First-principles data

amorphous InGaZnO4 (cooled at 270 K/ps), Zn atom (neighbours O at 1.98, 2.01, 2.07, 2.23 and 2.28 Å; nearest metal Zn at 2.82 Å; 2.43 Å from the defect) at interstitial H (charge 0; as H on metal; nearest metals Zn at 1.8 Å, Ga at 2.3 Å, Zn at 2.4 Å, Ga at 2.5 Å and Ga at 3.3 Å) | HSE06 on r²SCAN geometries (remark: a learned potential made the glass; the structure isn't a minimum in HSE06; the isotropic part lacks core polarization; this form is never the stable one in HSE06) | isotropic ⁶⁷Zn hyperfine coupling constant: -10.0 MHz | smallest-magnitude principal value of the ⁶⁷Zn hyperfine tensor: -9.6 MHz | zinc-67 principal hyperfine parameter A of intermediate magnitude: -10.1 MHz | principal ⁶⁷Zn hyperfine coupling constant of largest magnitude: -10.4 MHz